Computed values

* tetragonal Rb$_{2}$PdH$_{2}$ (I4/mmm, #139): HSE theoretical smallest direct gap 2.011 eV
* monoclinic HfZrS$_{2}$Se$_{2}$ (P2$_{1}$/m, #11), ultrathin sheet, 1 monolayer: HISS theoretical smallest direct gap 1.909 eV
* trigonal BaVAsO$_{6}$(11$\bar{2}$0) slab (P312, #149), thickness t = 5.0 Å: HSE theoretical smallest direct gap 4.763 eV
* orthorhombic GaB$_{4}$As$_{5}$(100) slab (Imm2, #44), thickness t = 3.5 Å: HISS theoretical smallest direct gap 2.515 eV